{"formula": "PdSi", "sg": "#62", "case": "freestanding 1.23 nm thick membrane with (001) surface orientation, made, 16-atomic-layer slab, both surfaces Si-terminated, unrelaxed spacing of 0.73 Å to the subsurface Pd layer, T = 300 K, transport along [010]", "xc": "PBEsol on rescaled r²SCAN geometries", "remark": "not checked against measurements", "width-normalized ballistic conductance [G₀/nm]": 8.87, "area-normalized ballistic conductance [×10¹⁵ S/m²]": 0.563, "ballistic conductance per area normalized to the bulk value": 1.13, "conductivity ratio σ/σ_bulk assuming equal, constant relaxation times": 0.752}
{"formula": "Ta2N", "sg": "#164", "case": "freestanding 0.47 nm thick membrane with (01-11) surface orientation, made, 6-atomic-layer slab, both surfaces Ta-terminated, unrelaxed spacing of 0.18 Å to the subsurface N layer, T = 300 K, transport along [11-2-3]", "xc": "RPBE on rescaled r²SCAN geometries", "remark": "not checked against measurements", "ballistic conductance per unit width for a Fermi level shift of -0.2 eV [G₀/nm]": 2.29, "ballistic conductance per unit width for a Fermi level shift of -0.1 eV [G₀/nm]": 2.94, "ballistic conductance per unit width for a Fermi level shift of +0.1 eV [G₀/nm]": 6.18, "ballistic conductance per unit width for a Fermi level shift of +0.2 eV [G₀/nm]": 6.68}
{"formula": "Al3Hf", "sg": "#139", "case": "freestanding 2.88 nm thick membrane with (001) surface orientation, made, Al3Ti-type (D022), 13 atomic planes, Al-terminated top and bottom, 300 K, transport direction [010]", "xc": "PBEsol on rescaled r²SCAN geometries", "remark": "not checked against measurements", "width-normalized ballistic conductance [G₀/nm]": 15.7, "area-normalized ballistic conductance [×10¹⁵ S/m²]": 0.424, "ballistic conductance per area normalized to the bulk value": 0.815, "conductivity ratio σ/σ_bulk assuming equal, constant relaxation times": 0.659}
{"formula": "Co", "sg": "P63/mmc", "case": "free-standing 1.84 nm thick (11-20) film, 15 atomic layers, 300 K, current along [0001]", "xc": "DFT-PBEsol", "remark": "not checked against measurements; a lower magnetic state may have been missed", "width-normalized ballistic conductance [G₀/nm]": 24.9, "area-normalized ballistic conductance [×10¹⁵ S/m²]": 1.05, "ballistic conductance per area normalized to the bulk value": 0.756, "conductivity ratio σ/σ_bulk assuming equal, constant relaxation times": 0.732, "ratio of majority-spin to total ballistic conductance [%]": 38}
{"formula": "W2N", "sg": "#141", "case": "freestanding 0.79 nm thick membrane with (001) surface orientation, made, 12 atomic planes thick, symmetric W-terminated slab cut 0.14 Å above the nearest underlying N layer, at 300 K, I ∥ the poorer-conducting in-plane <100> axis", "xc": "DFT-r2SCAN", "remark": "not checked against measurements", "width-normalized ballistic conductance [G₀/nm]": 4.72, "area-normalized ballistic conductance [×10¹⁵ S/m²]": 0.465, "ballistic conductance per area normalized to the bulk value": 0.529, "conductivity ratio σ/σ_bulk assuming equal, constant relaxation times": 0.423}
{"formula": "CuAl2", "sg": "I4/mcm", "case": "free-standing 0.8 nm thick (100) film, 8 atomic layers, both faces Al-terminated and cut 1.09 Å above the next Al layer, with 3.5 H atoms/nm² adsorbed in an ordered layer on the top face, 300 K, current along [001]", "xc": "DFT-r2SCAN", "remark": "not checked against measurements", "width-normalized ballistic conductance [G₀/nm]": 7.50, "area-normalized ballistic conductance [×10¹⁵ S/m²]": 0.727, "ballistic conductance per area normalized to the bulk value": 0.652, "conductivity ratio σ/σ_bulk assuming equal, constant relaxation times": 0.490, "ballistic conductance ratio G/G_clean (same crystallographic direction)": 0.888}
{"formula": "OsSi", "sg": "#221", "case": "freestanding 1.87 nm thick membrane with (110) surface orientation, made, 9 atomic layers thick, [1-10] transport direction, T = 300 K", "xc": "RPBE on rescaled r²SCAN geometries", "remark": "not checked against measurements", "width-normalized ballistic conductance [G₀/nm]": 11.8, "area-normalized ballistic conductance [×10¹⁵ S/m²]": 0.484, "ballistic conductance per area normalized to the bulk value": 1.01, "conductivity ratio σ/σ_bulk assuming equal, constant relaxation times": 0.588}
{"formula": "NbSi2", "sg": "#180", "case": "freestanding 2.2 nm thick membrane with (0001) surface orientation, made, 10 atomic layers thick, [10-10] transport direction, T = 300 K", "xc": "DFT-r2SCAN", "remark": "not checked against measurements", "width-normalized ballistic conductance [G₀/nm]": 9.24, "area-normalized ballistic conductance [×10¹⁵ S/m²]": 0.326, "ballistic conductance per area normalized to the bulk value": 0.947, "conductivity ratio σ/σ_bulk assuming equal, constant relaxation times": 0.660}
{"formula": "PtAl", "sg": "P213", "case": "free-standing 1.22 nm thick (100) film, 10 atomic layers, both faces Al/Pt-terminated and cut 0.92 Å above the next Al/Pt layer, with 4.2 N atoms/nm² adsorbed in an ordered layer on the top face, 300 K, current along the less conductive in-plane <100> axis", "xc": "PBEsol on rescaled r²SCAN geometries", "remark": "not checked against measurements", "width-normalized ballistic conductance [G₀/nm]": 3.44, "area-normalized ballistic conductance [×10¹⁵ S/m²]": 0.219, "ballistic conductance per area normalized to the bulk value": 1.05, "conductivity ratio σ/σ_bulk assuming equal, constant relaxation times": 0.766, "ballistic conductance ratio G/G_clean (same crystallographic direction)": 0.689}
{"formula": "ScAl", "sg": "#221", "case": "freestanding 0.48 nm thick membrane with (110) surface orientation, made, 2 atomic layers thick, [001] transport direction, T = 300 K", "xc": "RPBE on rescaled r²SCAN geometries", "remark": "not checked against measurements", "width-normalized ballistic conductance [G₀/nm]": 3.73, "area-normalized ballistic conductance [×10¹⁵ S/m²]": 0.599, "ballistic conductance per area normalized to the bulk value": 1.58, "conductivity ratio σ/σ_bulk assuming equal, constant relaxation times": 1.50}
{"formula": "W", "sg": "#229", "case": "freestanding 1.12 nm thick membrane with (110) surface orientation, made, 5 atomic layers thick, top surface covered by an ordered chlorine overlayer at 7 atoms nm⁻², T = 300 K, current ∥ [001]", "xc": "PBEsol + non-self-consistent spin-orbit coupling on rescaled r²SCAN geometries", "remark": "not checked against measurements; the adsorbed atoms are so close that they probably repel and overlap", "ballistic conductance per unit width for a Fermi level shift of -0.2 eV [G₀/nm]": 11.2, "ballistic conductance per unit width for a Fermi level shift of -0.1 eV [G₀/nm]": 11.2, "ballistic conductance per unit width for a Fermi level shift of +0.1 eV [G₀/nm]": 11.9, "ballistic conductance per unit width for a Fermi level shift of +0.2 eV [G₀/nm]": 12.9}
{"formula": "Pt2Si", "sg": "#139", "case": "freestanding 1.32 nm thick membrane with (101) surface orientation, made, 12-atomic-layer slab, both surfaces Pt-terminated, unrelaxed spacing of 0.82 Å to the subsurface Si layer, T = 300 K, transport along [010]", "xc": "RPBE on rescaled r²SCAN geometries", "remark": "not checked against measurements", "width-normalized ballistic conductance [G₀/nm]": 7.14, "area-normalized ballistic conductance [×10¹⁵ S/m²]": 0.415, "ballistic conductance per area normalized to the bulk value": 0.850, "conductivity ratio σ/σ_bulk assuming equal, constant relaxation times": 0.620}